Simulation summary

compound; symmetry; system; functional; remark; result
Sc2CoAl4Ge2; I4/mmm, No. 139; -3.6% biaxial strain in the (100) plane; HSE06 hybrid DFT; -; "mean density of states in a window of roughly ±0.2 eV centred on E_F 0.200 states/eV per atom; strain energy 36.17 meV per atom; direction-averaged in-plane stress σ_ip (positive for tension) -10.39 GPa"
Li7In; P-1, No. 2; -; HSE06 hybrid DFT; -; bulk modulus B_0 19 GPa
Fe2MnPd; Fm-3m, No. 225; at 5 GPa; HSE06 hybrid DFT; -; net magnetic moment μ 2.65 μ_B/atom
BaPbSn2O6; Amm2, No. 38; -; revTPSS; doubtful; directional harmonic mean hole mass ⟨1/m_h*⟩⁻¹ 1.302 m_0